DFT results

According to mBJ, CsRbLi4BiSb (#25) (remark: doubtful) has an orientationally averaged effective hole mass (harmonic average) of 0.447 m_0. According to r2SCAN+D4, BaBeSbH (#156) has an εs of 13.